Compound, Symmetry, Method, r2SCAN-based critical temperature within the isotropic Migdal–Eliashberg formalism [K]
PtHg, P4/mmm, isotropic Eliashberg theory in r2SCAN, 0.0